Simulation summary

Calculations on an N atom (in C4H12InN2; bonded to 2 C and In) of the adsorbed product of the step O-H* + In(NMe2)3 → O-In(NMe2)2* + HNMe2 on hydroxylated w-ZnO(0001) with a bridging OH coverage of 5.6 nm⁻² (coverage 0.92 per nm²) with r2SCAN on r2SCAN+rVV10 geometries (remark: the slab has an unscreened polarization field; the product may have lower forms) yield a Bader charge of N (ground state) of -1.23 e, a Bader charge of N (with the core hole, counting its charge) of -1.18 e and an adsorbate's gain of Bader electrons with the core hole (which overstates the charge transfer) of 0.24.
With r2SCAN on r2SCAN+rVV10 geometries, we obtain for an N atom (bonded to 2 H and N, and to Al of the surface) of intact adsorbed N2H4 on Al(111) (clean surface) (coverage 0.91 per nm²) a Bader charge of N (ground state) of -1.01 e, a Bader charge of N (with the core hole, counting its charge) of -1.12 e and an adsorbate's gain of Bader electrons with the core hole (which overstates the charge transfer) of 0.49.
Calculations on an N atom (in C6H18N3Sn; bonded to 2 C and Sn, and to Hf of the surface) of the adsorbed product of the step O-H* + Sn(NMe2)4 → O-Sn(NMe2)3* + HNMe2 on hydroxylated m-HfO2(-111) with 2.3 terminal OH, 2.3 bridging OH and 2.3 H2O per nm² (coverage 0.76 per nm²) with r2SCAN on r2SCAN+rVV10 geometries (remark: the product may have lower forms) yield a Bader charge of N (ground state) of -1.27 e, a Bader charge of N (with the core hole, counting its charge) of -1.20 e and an adsorbate's gain of Bader electrons with the core hole (which overstates the charge transfer) of 0.22.
Calculations on an N atom (in C4H13N2Si; bonded to 2 C and Si; accepting an H bond from N; one of 2 alike) of the adsorbed product of the step N-H* + SiH(NMe2)3 → N-SiH(NMe2)2* + HNMe2 on TiN(111), with a full layer of NH in the places of the next N (coverage 1.08 per nm²) with r2SCAN on r2SCAN+rVV10 geometries (remark: an idealized termination; the product may have lower forms) yield a Bader charge of N (ground state) of -1.50 e and a range of the initial-state N 1s shifts over the like atoms (highest less lowest) of 0.12 eV.
Calculations on a single N atom inserted into amorphous W2C (in one cell, at the highest saddle of the easiest endless path, with nearby atoms W 2.04, W 2.05, W 2.07, W 2.32, W 2.37, W 2.56 Å away) with r²SCAN (remark: a learned potential made the glass) yield a Bader charge of N of -1.44 e, a rough partial volume of N of 5.8 Å³ and a largest displacement of a host atom (one of C) of 0.67 Å.
Calculations on an N atom (bonded to 2 C and Mo, and to Mo of the surface; one of 2 alike) of intact adsorbed Mo(NtBu)2(NMe2)2 on Mo(110) (clean surface) (coverage 0.65 per nm²) with r2SCAN on r2SCAN+rVV10 geometries (remark: at best metastable, as a reacted form is lower) yield a Bader charge of N (ground state) of -1.24 e, a Bader charge of N (with the core hole, counting its charge) of -1.20 e and an adsorbate's gain of Bader electrons with the core hole (which overstates the charge transfer) of 0.69.
Calculations on a surface N atom (bonded to 4 Ta, and to Sn of the adsorbate; 0.3 Å above the adsorbate-free surface's top heavy atom) beside intact adsorbed Sn(NMe2)4 on bare cubic TaN(100), distorted (coverage 0.65 per nm²) with r2SCAN on r2SCAN+rVV10 geometries (remark: the thin slab distorts; the surface is metastable, as it has a lower form; at best metastable, as a reacted form is lower) yield a Bader charge of N (ground state) of -1.58 e and a Bader charge of N (with the core hole, counting its charge) of -1.37 e.
Calculations on the Zr_Al–H_i center in 2H-aluminium nitride (charge 0) with r²SCAN yield a Bader charge of N (one atom 3.4 Å from the defect's centre) of -2.39 e, a Bader charge of Al (one atom 3.5 Å from the defect's centre) of 2.40 e, a Bader charge of N (mean over 2 atoms 4.1 Å from the defect's centre) of -2.39 e, a Bader charge of Al (one atom 4.5 Å from the defect's centre) of 2.40 e, a Bader charge of Al (one atom 4.7 Å from the defect's centre) of 2.40 e and a Bader charge of Al (one atom 5.3 Å from the defect's centre) of 2.40 e.
With r2SCAN on r2SCAN+rVV10 geometries, we obtain for a surface N atom (bonded to 2 H, and to O of the adsorbate; donating an H bond to O; 0.7 Å above the adsorbate-free surface's top heavy atom) beside reacted O3 (split into O2 (on Si) and H2NO (with NH2 from the slab, with no bond to the surface)) on amorphous Si2N2O surface with NH2, OH and NH densities of 1.7, 3.4 and 3.4 nm⁻², respectively (coverage 0.85 per nm²) (remark: one small patch, and a learned potential made the glass; the surface is metastable, as it has a lower form; other products may be lower; less sure, as electrons probably drifted into a level that the hole pulls down) a Bader charge of N (with the core hole, counting its charge) of -0.68 e.
Calculations on an N atom (in C2H6N; bonded to 2 C, and to Si of the surface) of reacted Ti(NMe2)4 (split into C6H18FN3Ti (with F from the slab, with no bond to the surface) and C2H6N (on Si)) on Si(100)-(2×1), with one F on each dimer atom (coverage 0.85 per nm²) with r2SCAN on r2SCAN+rVV10 geometries (remark: other products may be lower) yield a Bader charge of N (ground state) of -1.56 e, a Bader charge of N (with the core hole, counting its charge) of -1.35 e and an adsorbate's gain of Bader electrons with the core hole (which overstates the charge transfer) of 0.24.
With r²SCAN, we obtain for the Mg_B–Si_B center in h-boron nitride (P63/mmc) (at the measured lattice, charge 0) a Bader charge of N (one atom 1.1 Å from the defect's centre) of -2.23 e, a Bader charge of N (one atom 2.0 Å from the defect's centre) of -2.26 e, a Bader charge of N (one atom 2.1 Å from the defect's centre) of -2.20 e, a Bader charge of B (one atom 2.2 Å from the defect's centre) of 2.22 e, a Bader charge of B (one atom 2.3 Å from the defect's centre) of 2.22 e and a Bader charge of N (one atom 2.7 Å from the defect's centre) of -2.26 e.
Calculations on an N atom (bonded to 2 C and Si, and to In of the surface) of intact adsorbed SiMe3(NMe2) on InP(110) (clean surface) (coverage 0.68 per nm²) with r2SCAN on r2SCAN+rVV10 geometries yield a Bader charge of N (ground state) of -1.47 e, a Bader charge of N (with the core hole, counting its charge) of -1.31 e and an adsorbate's gain of Bader electrons with the core hole (which overstates the charge transfer) of 0.22.